the surface reaction O2_ads → 2 O_ads at the Co/Si-terminated (100) surface of CoSi was studied in harmonic transition-state theory on rev-vdW-DF2 (remark: this method missed its lab check on barriers; it probably has a faster way to split), where its log10 of the forward rate coefficient in s⁻¹ at 200 °C equals 12.1, its log10 of the forward rate coefficient in s⁻¹ at 300 °C equals 12.3, its log10 of the forward rate coefficient in s⁻¹ at 400 °C equals 12.4, its log10 of the backward rate constant in site⁻¹ s⁻¹ at 300 °C and unit coverages equals -17.2 and its log10 γ at 300 °C, γ = reaction probability per gas-surface collision equals 0.0.
surface decomposition of CHNH2* to CNH2* + H* on the Si termination of NiSi2(111) was studied in harmonic transition-state theory on optB88-vdW//rev-vdW-DF2 (remark: the same calculation in rev-vdW-DF2 missed its lab check on barriers), where its log10 of the forward rate coefficient in s⁻¹ at 200 °C equals -1.8, its log10 of the forward rate coefficient in s⁻¹ at 300 °C equals 0.8, its log10 of the forward rate coefficient in s⁻¹ at 400 °C equals 2.6 and its log10 of the backward rate constant in site⁻¹ s⁻¹ at 300 °C and unit coverages equals 6.0.
Within harmonic transition-state theory on RPBE//rev-vdW-DF2, CH2C(CH)O* dissociation into CHCO* and CH2* on Cu(111) is found to have a log10 of the forward rate coefficient in s⁻¹ at 200 °C of 7.1, a log10 of the forward rate coefficient in s⁻¹ at 300 °C of 8.4, a log10 of the forward rate coefficient in s⁻¹ at 400 °C of 9.3 and a log10 of the backward rate constant in site⁻¹ s⁻¹ at 300 °C and unit coverages of 6.8.
the reaction Ru(C2H5)Cp(CO)2* + O* → Ru(CH3CH)Cp(CO)2* + OH* on Ru(0001) precovered with 5.0 O per nm² (lateral cell area: 1.59 nm²) was studied in harmonic transition-state theory on RPBE//rev-vdW-DF2 (remark: may be too fast, as any rise to the separated fragments isn't counted), where its log10 of the forward rate coefficient in s⁻¹ per surface site at 200 °C, for unit coverages of the reactants equals 0.8, its log10 of the forward rate coefficient in s⁻¹ per surface site at 300 °C, for unit coverages of the reactants equals 2.9 and its log10 of the forward rate coefficient in s⁻¹ per surface site at 400 °C, for unit coverages of the reactants equals 4.3.
cyclo[C(CH2CH3)(SiI3)CHCHCHCH]* → cyclo[C(CH2CH3)(SiI2)CHCHCHCH]* + I* on Ni-terminated δ-Ni2Si(100) (axes b < a < c) was studied in harmonic transition-state theory on RPBE//rev-vdW-DF2, where its log10 of the forward rate coefficient in s⁻¹ at 200 °C equals 4.4, its log10 of the forward rate coefficient in s⁻¹ at 300 °C equals 5.8, its log10 of the forward rate coefficient in s⁻¹ at 400 °C equals 6.7, its log10 of the backward rate constant in site⁻¹ s⁻¹ at 300 °C and unit coverages equals -12.0 and its log10 γ at 300 °C, γ = reaction probability per gas-surface collision equals -11.5.
Within harmonic transition-state theory on r2SCAN+rVV10//rev-vdW-DF2, the reaction SiH3SiH2* → SiH3* + SiH2* on Si-terminated IrSi(011) (axes b < a < c) (remark: the same calculation in rev-vdW-DF2 missed its lab check on barriers; an adsorbate has partly split; further bonds break past the saddle) is found to have a log10 of the forward rate coefficient in s⁻¹ at 200 °C of 5.6, a log10 of the forward rate coefficient in s⁻¹ at 300 °C of 6.8 and a log10 of the forward rate coefficient in s⁻¹ at 400 °C of 7.7.
surface decomposition of CH3C(O)CHCC* to CH2C(O)CHCC* + H* on the Si termination of CoSi2(111) was studied in harmonic transition-state theory on rev-vdW-DF2 (remark: this method missed its lab check on barriers; the surface itself rearranges), where its log10 of the forward rate coefficient in s⁻¹ at 200 °C equals 0.0, its log10 of the forward rate coefficient in s⁻¹ at 300 °C equals 2.1 and its log10 of the forward rate coefficient in s⁻¹ at 400 °C equals 3.7.
Within harmonic transition-state theory on RPBE//rev-vdW-DF2, Al(CH3)2(a) + MoO2F2(a) → Al(CH3)2F(a) + MoO2F(a) on a Mo(110) surface (remark: only an estimate, as no saddle converged) is found to have a log10 of the forward rate coefficient in s⁻¹ per surface site at 200 °C, for unit coverages of the reactants of 6.1, a log10 of the forward rate coefficient in s⁻¹ per surface site at 300 °C, for unit coverages of the reactants of 7.2 and a log10 of the forward rate coefficient in s⁻¹ per surface site at 400 °C, for unit coverages of the reactants of 8.0.
the cleavage of Al(CH3)2Cl* into Al(CH3)Cl* and CH3* on the aluminum-terminated (001) face of theta-CuAl2 already bearing 6.8 adsorbed CH3 per square nanometer (lateral cell area: 1.46 nm²) was studied in harmonic transition-state theory on rev-vdW-DF2 (remark: this method missed its lab check on clean surfaces' barriers; the surface itself rearranges; the layer rearranges into a higher form than its reference, and a lower one may exist; may be too fast, as any rise to the separated fragments isn't counted), where its log10 of the forward rate coefficient in s⁻¹ at 200 °C equals -3.1, its log10 of the forward rate coefficient in s⁻¹ at 300 °C equals -0.8, its log10 of the forward rate coefficient in s⁻¹ at 400 °C equals 0.8 and its log10 of the reactive sticking probability at 300 °C, assuming no blocking by the layer equals -13.5.
the elementary step CHCHCHCHC* + O* → CCHCHCHC* + OH* on Co(0001) was studied in harmonic transition-state theory on optB88-vdW//rev-vdW-DF2 (remark: the same calculation in rev-vdW-DF2 missed its lab check on barriers; the program warned about an electronic state), where its log10 of the forward rate coefficient in s⁻¹ per surface site at 200 °C, for unit coverages of the reactants equals 2.8, its log10 of the forward rate coefficient in s⁻¹ per surface site at 300 °C, for unit coverages of the reactants equals 4.7, its log10 of the forward rate coefficient in s⁻¹ per surface site at 400 °C, for unit coverages of the reactants equals 6.0 and its log10 of the backward rate constant in site⁻¹ s⁻¹ at 300 °C and unit coverages equals 3.1.
Within harmonic transition-state theory on RPBE//rev-vdW-DF2, surface decomposition of CH3I* to CH3* + I* on the Si termination of TaSi2(10-12) is found to have a log10 of the forward rate coefficient in s⁻¹ at 200 °C of 5.1, a log10 of the forward rate coefficient in s⁻¹ at 300 °C of 6.4, a log10 of the forward rate coefficient in s⁻¹ at 400 °C of 7.4 and a log10 γ at 300 °C, γ = reaction probability per gas-surface collision of -9.4.
Within harmonic transition-state theory on rev-vdW-DF2, the reaction H2* → 2 H* on Al/Ni-terminated NiAl(110) precovered with 7.5 Cl per nm² (lateral cell area: 0.94 nm²) (remark: this method missed its lab check on clean surfaces' barriers) is found to have a log10 of the forward rate coefficient in s⁻¹ at 200 °C of 12.9, a log10 of the forward rate coefficient in s⁻¹ at 300 °C of 12.9, a log10 of the forward rate coefficient in s⁻¹ at 400 °C of 13.0, a log10 of the backward rate constant in site⁻¹ s⁻¹ at 300 °C and unit coverages of 7.6 and a log10 of the reactive sticking probability at 300 °C, assuming no blocking by the layer of -0.8.
Within harmonic transition-state theory on RPBE//rev-vdW-DF2, the dissociation step CH2OH(a) → CH2(a) + OH(a) on the Si-terminated (10-11) slab of hexagonal MoSi2 (remark: the surface itself rearranges) is found to have a log10 of the forward rate coefficient in s⁻¹ at 200 °C of 7.1, a log10 of the forward rate coefficient in s⁻¹ at 300 °C of 8.2 and a log10 of the forward rate coefficient in s⁻¹ at 400 °C of 9.0.
Within harmonic transition-state theory on rev-vdW-DF2, CH2NCH2* dissociation to CH2NCH* and H* on the Mo/N termination of β-Mo2N(001) (remark: this method missed its lab check on barriers; the program warned about an electronic state) is found to have a log10 of the forward rate coefficient in s⁻¹ at 200 °C of 9.3, a log10 of the forward rate coefficient in s⁻¹ at 300 °C of 10.0, a log10 of the forward rate coefficient in s⁻¹ at 400 °C of 10.5 and a log10 of the backward rate constant in site⁻¹ s⁻¹ at 300 °C and unit coverages of 7.0.
CH3N(ads) → CH3(ads) + N(ads) on Si-terminated C54-phase TiSi2(111) was studied in harmonic transition-state theory on optB88-vdW//rev-vdW-DF2 (remark: the same calculation in rev-vdW-DF2 missed its lab check on barriers), where its log10 of the forward rate coefficient in s⁻¹ at 200 °C equals -1.7, its log10 of the forward rate coefficient in s⁻¹ at 300 °C equals 1.1 and its log10 of the forward rate coefficient in s⁻¹ at 400 °C equals 3.0.
the elementary step CC(O)O* + * → CO2* + C* on Ir(111) was studied in harmonic transition-state theory on r2SCAN+rVV10//rev-vdW-DF2 (remark: the same calculation in rev-vdW-DF2 missed its lab check on barriers), where its log10 of the forward rate coefficient in s⁻¹ at 200 °C equals 8.2, its log10 of the forward rate coefficient in s⁻¹ at 300 °C equals 9.2, its log10 of the forward rate coefficient in s⁻¹ at 400 °C equals 9.8 and its log10 of the backward rate constant in site⁻¹ s⁻¹ at 300 °C and unit coverages equals 4.6.
surface decomposition of MoO2Br2* to MoO2Br* + Br* on the Si termination of Mo3Si(110) was studied in harmonic transition-state theory on r2SCAN+rVV10//rev-vdW-DF2 (remark: the same calculation in rev-vdW-DF2 missed its lab check on barriers; it probably has a faster way to split), where its log10 of the forward rate coefficient in s⁻¹ at 200 °C equals 7.2, its log10 of the forward rate coefficient in s⁻¹ at 300 °C equals 8.3, its log10 of the forward rate coefficient in s⁻¹ at 400 °C equals 9.0, its log10 of the backward rate constant in site⁻¹ s⁻¹ at 300 °C and unit coverages equals 8.3 and its log10 γ at 300 °C, γ = reaction probability per gas-surface collision equals 0.0.
Within harmonic transition-state theory on rev-vdW-DF2, CH3N(CH)CH(a) → CH3NCH(a) + CH(a), RhAl(110), Al/Rh termination (remark: this method missed its lab check on barriers) is found to have a log10 of the forward rate coefficient in s⁻¹ at 200 °C of 3.6, a log10 of the forward rate coefficient in s⁻¹ at 300 °C of 5.3, a log10 of the forward rate coefficient in s⁻¹ at 400 °C of 6.6 and a log10 of the backward rate constant in site⁻¹ s⁻¹ at 300 °C and unit coverages of 2.9.
Within harmonic transition-state theory on optB88-vdW//rev-vdW-DF2, surface decomposition of RuCl(CO)2* to Ru(CO)2* + Cl* on the Al termination of RuAl(100) (remark: the same calculation in rev-vdW-DF2 missed its lab check on barriers) is found to have a log10 of the forward rate coefficient in s⁻¹ at 200 °C of 10.8, a log10 of the forward rate coefficient in s⁻¹ at 300 °C of 11.1, a log10 of the forward rate coefficient in s⁻¹ at 400 °C of 11.4 and a log10 of the backward rate constant in site⁻¹ s⁻¹ at 300 °C and unit coverages of 7.2.
the surface reaction CCCC(ad) → 2 C2(ad) on the Si-terminated (011) face of PtSi (lattice constants b < a < c) was studied in harmonic transition-state theory on rev-vdW-DF2 (remark: this method missed its lab check on barriers), where its log10 of the forward rate coefficient in s⁻¹ at 200 °C equals -19.6, its log10 of the forward rate coefficient in s⁻¹ at 300 °C equals -13.9, its log10 of the forward rate coefficient in s⁻¹ at 400 °C equals -10.0 and its log10 of the backward rate constant in site⁻¹ s⁻¹ at 300 °C and unit coverages equals 4.8.
Within harmonic transition-state theory on optB88-vdW//rev-vdW-DF2, the reaction cyclo[C(CH3)CH2CH2CHCH]* → MeCpH* + H* on Al/Sc-terminated Al3Sc(111) (MeCpH: 1-methylcyclopentadiene) (remark: the same calculation in rev-vdW-DF2 missed its lab check on barriers) is found to have a log10 of the forward rate coefficient in s⁻¹ at 200 °C of 7.0, a log10 of the forward rate coefficient in s⁻¹ at 300 °C of 8.2, a log10 of the forward rate coefficient in s⁻¹ at 400 °C of 9.0 and a log10 of the backward rate constant in site⁻¹ s⁻¹ at 300 °C and unit coverages of 6.4.
Within harmonic transition-state theory on rev-vdW-DF2, the reaction SiHCl2* → SiHCl* + Cl* on Si-terminated TiSi(210) (axes b < c < a) (remark: this method missed its lab check on barriers) is found to have a log10 of the forward rate coefficient in s⁻¹ at 200 °C of 11.4, a log10 of the forward rate coefficient in s⁻¹ at 300 °C of 11.7, a log10 of the forward rate coefficient in s⁻¹ at 400 °C of 11.9 and a log10 of the backward rate constant in site⁻¹ s⁻¹ at 300 °C and unit coverages of 10.8.
the reaction Al(N(CH3)2)(C2H5)2* → Al(N(CH3)2)(C2H5)* + C2H5* on Al-terminated Al3Ta(110) was studied in harmonic transition-state theory on r2SCAN+rVV10//rev-vdW-DF2 (remark: the same calculation in rev-vdW-DF2 missed its lab check on barriers; no saddle was found on the path), where its log10 of the forward rate coefficient in s⁻¹ at 200 °C equals 11.8, its log10 of the forward rate coefficient in s⁻¹ at 300 °C equals 12.2, its log10 of the forward rate coefficient in s⁻¹ at 400 °C equals 12.5, its log10 of the backward rate constant in site⁻¹ s⁻¹ at 300 °C and unit coverages equals 12.4 and its log10 γ at 300 °C, γ = reaction probability per gas-surface collision equals 0.0.
the reaction Al(CH3CH(CH2)CH3)3I* → Al(CH3CH(CH2)CH3)3* + I* on Al-terminated Al3Ti(110) was studied in harmonic transition-state theory on rev-vdW-DF2 (remark: this method missed its lab check on barriers; no saddle was found on the path), where its log10 of the forward rate coefficient in s⁻¹ at 200 °C equals 11.2, its log10 of the forward rate coefficient in s⁻¹ at 300 °C equals 11.8, its log10 of the forward rate coefficient in s⁻¹ at 400 °C equals 12.2 and its log10 of the backward rate constant in site⁻¹ s⁻¹ at 300 °C and unit coverages equals 11.4.